Simulation summary

Calculations on ZrAl3-type InPd3 with MS2 (remark: doubtful: the average over energy may be far from the value at the Fermi level itself, and can even change the other way) yield a N(E) within ~0.2 eV of EF of 0.507 states/eV per atom. With GGA-PBEsol, we obtain for the rhodium gallium sulfide RhGaS [Pmn21, #31] (uniaxial strain ∥ [010]: -1%) an E(ε) − E(0) of 0.890 meV atom⁻¹ and a uniaxial stress (tension positive) of -1.810 GPa. Calculations on Cs2F4O2Os [C2/m, #12] with TPSS (remark: doubtful) yield a me* of 4.31 m_e. Calculations on the niobium molybdenum oxide Nb2MoO8 [P1, #1] ((001) biaxial strain, ε = +1.6%) with GGA-PBEsol yield a cell volume per atom of 14.2 Å³ per atom. With r2SCAN meta-GGA, we obtain for the potassium platinum selenide KPt2Se3 [R-3m, #166] (cell parameters taken from RbPt2Se3) a theoretical minimum direct band gap of 1.238 eV. As measured, unstrained CoMnO3 (ilmenite, R-3) has a saturation moment per atom of 0.144 μB (extrapolated to 0 K and infinite field). With revPBE0, we obtain for CoMnO3 [R3] (on the lattice of CoNbO3) a net spin moment of 0.60 Bohr magnetons per atom. With HSE06 hybrid DFT, we obtain for Hf2Pb [I4/mmm] a N(E) within ~0.2 eV of EF of 0.289 states/eV per atom and an avg. Fermi velocity vF of 4.693 10⁵ m/s. Calculations on AlAs2Ga2N [Cm, #8] with PET-OMat-S (machine-learned potential) yield a cell volume per atom of 18.8 Å³ per atom. With PBE0, we obtain for Al3As2InP2 [Amm2, #38] (+3.6% strain along [100], no Poisson relaxation) a theoretical minimum direct band gap of 2.790 eV. Calculations on the hafnium zirconium vanadium nitride HfZrVN2 [R3m, #160] with GGA-PBEsol yield an elastic constant C33 of 406.3 GPa, an elastic constant C44 of 116.7 GPa, a Drude ħω_p (rms average over x, y and z) of 4.194 eV, an intraband plasma energy for polarisation parallel to the basal plane of 3.437 eV, a Drude plasma energy ħω_p along the c axis of 5.398 eV and a ⟨ρλ⟩ (orientational average) of 13.37 10⁻¹⁶ Ω m². With GAM, we obtain for ordered Ge3.5Si1.5C2 [R3m, #160] a cell volume per atom of 16.4 Å³ per atom. With r2SCAN+D4, we obtain for the rubidium lithium cadmium oxide RbLiCdO2 [P3m1, #156] a theoretical minimum direct band gap of 1.752 eV. With r2SCAN meta-GGA, we obtain for Hg2InAlI4 [P1] (+2.25% biaxial strain in the (001) plane) (remark: without LO-TO splitting) a highest optical phonon frequency at Γ of 332 cm-1. With GGA-PBEsol, we obtain for InRhPdZn intermetallic [F-43m, #216] (remark: without LO-TO splitting) a highest optical phonon frequency at Γ of 193 cm-1. With r2SCAN meta-GGA, we obtain for Ba2SnPbO6 [Fm-3m] (remark: doubtful: the cell and its end members may not have kept one structure) a formation energy referenced to the Pm-3m phases of BaSnO3 and BaPbO3 of 2.429 meV atom⁻¹. With GLLB-SC, we obtain for solid hydrogen peroxide (HO) [P41212] (+2.4% biaxial strain in the (110) plane) a theoretical minimum direct band gap of 8.162 eV. Calculations on HgAlSeI [P3m1] with r2SCAN meta-GGA yield a wavenumber of the lowest-lying optical phonon at the Brillouin zone centre (negative if imaginary) of 16.92 cm-1. Calculations on AlAs3In3P [Cm, #8] with r2SCAN meta-GGA yield a ΔHf of -0.44 eV atom⁻¹. Calculations on Cu3AuIn8 intermetallic [Pm-3m, #221] with r2SCAN meta-GGA yield a B0 of 70 GPa. With BEEF-vdW, we obtain for Sr2Pd3 [Immm] a cell volume per atom of 24.6 Å³ per atom. Calculations on the magnesium silver telluride MgAgTe2 [Amm2, #38] with GGA-PBEsol yield a lattice parameter a of 5.230 Å, a cell parameter along the b axis of 5.638 Å, a length of lattice vector c of 6.841 Å, a density of 6.378 g/cc and an average nearest-neighbor distance ⟨dNN⟩ of 2.858 Å. With MACE-MPA-0 (machine-learned potential), we obtain for La2GdAl3Te6 [P1] a ΔHf of -1.01 eV atom⁻¹. Calculations on the scandium aluminum nitride Sc5AlN6 [P2/m, #10] with optPBE-vdW yield a ΔHf of -1.92 eV atom⁻¹. With r2SCAN meta-GGA, we obtain for PtPd2Al [P4/mmm] a density of 12.39 g/cc, an average nearest-neighbor distance ⟨dNN⟩ of 2.729 Å, a lattice parameter a of 3.859 Å, a length of lattice vector c of 3.913 Å and an average of the 12 shortest interatomic distances from the Al site of 2.742 Å.